| compound | case | functional | remark | result |
|---|---|---|---|---|
| clean (110) surface of tungsten | reaction AlMe2(OiPr) → AlC4H10O* + CH3* (AlMe2(OiPr) = isopropoxodimethylaluminium) at a full inhibitor layer of acetic acid (bound by AcOH → C2H3O2* + ½ H2; 7.4 per nm²), 1.48 nm² of surface per supercell | rev-vdW-DF2//r2SCAN+rVV10 | not checked against measurements; from a constrained structure, not a true saddle | apparent activation energy relative to the separated reactants 6.32 eV; transition-state energy relative to the adsorbed state 7.58 eV; ΔE$_{TS}$, inhibited minus uninhibited surface, each at its best site 8.87 eV |
| a-SiO$_{2}$ with an OH site density of 4.1 sites/nm² | reaction O-[C3H9Si]* + MoO2Cl2 → O-MoOCl2(O[C3H9Si])* at a full inhibitor layer of (dimethylamino)trimethylsilane (bound by SiMe3(NMe2) + H* → SiC3H9* + C2H7N; 2.8 per nm²), 1.45 nm² of surface per supercell | ωB97M-V//r2SCAN+rVV10 | not checked against measurements; an unconfirmed saddle; one patch of a glass that a learned potential made; the slab has a lower form | apparent activation energy relative to the separated reactants 0.96 eV; transition-state energy relative to the adsorbed state 1.44 eV |
| amorphous Si3N4 with 4.3 NH2 and 4.3 NH per nm² | reaction [C6H5S]* + MoO2Cl2 → Cl* + [C6H5S]MoO2Cl at a full inhibitor layer of benzenethiol (bound by PhSH + NH2* → C6H5S* + NH3; 3.4 per nm²), less one molecule per cell,, 1.16 nm² cell | HSE06-D3(BJ)//r2SCAN+rVV10 | not checked against measurements; its edge-sharing tetrahedra may be unusually reactive; one patch of a glass that a learned potential made; the slab has a lower form | apparent activation energy relative to the separated reactants 1.02 eV; transition-state energy relative to the adsorbed state 2.26 eV; energy of the adsorbed products relative to the separated reactants -0.84 eV; reaction energy from the separated reactants to the separated products 0.25 eV |
| amorphous HfO2 with 6.7 OH per nm² | reaction O-H* + Hf(MeCp)2Me2 → O-Hf(MeCp)Me2* + MeCpH (Hf(MeCp)2Me2 = dimethylbis(methylcyclopentadienyl)hafnium) at a full inhibitor layer of bis(dimethylamino)dimethylsilane (bound by SiMe2(NMe2)2 + H* → SiC4H12N* + C2H7N; 1.7 per nm²), less one molecule per cell,, 1.19 nm² cell | optB88-vdW//r2SCAN+rVV10 | not checked against measurements; an unconfirmed saddle; one patch of a glass that a learned potential made | apparent activation energy relative to the separated reactants 0.66 eV; transition-state energy relative to the adsorbed state 2.22 eV; ΔE$_{TS}$, inhibited minus uninhibited surface, each at its best site 0.87 eV |
| amorphous Al2O3 with 7.2 OH per nm² | reaction O-H* + Ru(EtCp)2 → O-Ru(EtCp)* + EtCpH (Ru(EtCp)2 = bis(ethylcyclopentadienyl)ruthenium) at a full inhibitor layer of butylphosphonic acid (bound by BuPO3H2 + OH* → PC4H10O3* + H2O; 5.4 per nm²), less one molecule per cell,, 1.11 nm² cell | rev-vdW-DF2//r2SCAN+rVV10 | not checked against measurements; a structure isn't fully relaxed; from a constrained structure, not a true saddle; one patch of a glass that a learned potential made; the reference layer relaxed to a lower form; the slab has a lower form | apparent activation energy relative to the separated reactants 5.84 eV; transition-state energy relative to the adsorbed state 6.57 eV; ΔE$_{TS}$, inhibited minus uninhibited surface, each at its best site 4.90 eV |
| Cu2O(100) with 5.6 bridging OH per nm² (a model of copper's native oxide) | reaction O-H* + Ru(tmm)(CO)3 → O-Ru(CO)3(tmm·H)* (Ru(tmm)(CO)3 = tricarbonyl(trimethylenemethane)ruthenium) at a full inhibitor layer of acetic acid (bound by AcOH + OH* → C2H3O2* + H2O; 5.6 per nm²), less one molecule per cell,, 1.43 nm² cell | r2SCAN+rVV10 | not checked against measurements; other bonds change too | apparent activation energy relative to the separated reactants 1.09 eV; transition-state energy relative to the adsorbed state 1.80 eV; ΔE$_{TS}$, inhibited minus uninhibited surface, each at its best site 0.90 eV; energy of the adsorbed products relative to the separated reactants 0.51 eV |
| clean (0001) surface of ruthenium | reaction [C2H5O]* + HfCp(NMe2)3 → NMe2* + [C2H5O]Hf(C5H5)(NMe2)2 (HfCp(NMe2)3 = (cyclopentadienyl)tris(dimethylamido)hafnium) at a full inhibitor layer of ethanol (bound by EtOH → C2H5O* + ½ H2; 5.7 per nm²), 1.57 nm² of surface per supercell | optB88-vdW//r2SCAN+rVV10 | not checked against measurements; a lower path may exist; an inhibitor lifts off the surface, over an unknown barrier; from a constrained structure, not a true saddle | apparent activation energy relative to the separated reactants 1.03 eV; transition-state energy relative to the adsorbed state 1.85 eV |
| clean (100)-oriented TiN surface | reaction [C4H9O3P]H* + MoOCl4 → [C4H9O3P]MoOCl3* + HCl at a full inhibitor layer of butylphosphonic acid (bound by BuPO3H2 → PC4H10O3* + ½ H2; 5.6 per nm²), 1.78 nm² of surface per supercell | r2SCAN+rVV10 | not checked against measurements; from a constrained structure, not a true saddle; its electronic state is in doubt | apparent activation energy relative to the separated reactants 4.70 eV |
| OH-terminated wz-CoO(0001), 5.7 bridge-bonded OH per nm², a model for cobalt's native oxide | reaction C6H6N* + H2O → aniline + OH* at a full inhibitor layer of aniline (bound by aniline + OH* → C6H6N* + H2O; 3.6 per nm²), 1.40 nm² of surface per supercell | rev-vdW-DF2//r2SCAN+rVV10 | r2SCAN+rVV10 missed its lab check on layers' densities and losses; this method nearly closes the oxide's gap | apparent activation energy relative to the separated reactants -0.53 eV; energy of the adsorbed products relative to the separated reactants -0.56 eV; reaction energy from the separated reactants to the separated products 0.37 eV; net reaction energy with reactants and products at infinite separation and the surface annealed -0.02 eV; product desorption energy 0.93 eV |